Compound  Space group  Method  Remark  Energy relative to the composition-weighted average of Sb2S3 and Bi2S3 in their C2/m forms [meV per atom]
Bi3SbS6  Cm  rev-vdW-DF2  doubtful: the cell and its end members may not have kept one structure  7.500